Calculated properties

Within DFT-HSE06, the vacancy–Al complex (V_N–Al_Si) in beta-silicon nitride (charge -1, spin 1/2, on the N site with 3 Si at a mean 1.73 Å, about Cs symmetry, nucleus: N with 2 Si at 1.70 Å and 1 Al at 1.89 Å, 2.98 Å from the atom with the most spin) is found to have a smallest-magnitude principal value of the ¹⁴N hyperfine tensor of 9.50 MHz, a ¹⁴N A-tensor eigenvalue of intermediate magnitude of 9.58 MHz, a principal ¹⁴N hyperfine coupling constant of largest magnitude of 13.3 MHz and a core-polarization contribution to the ¹⁴N isotropic hyperfine coupling constant of -0.93 MHz.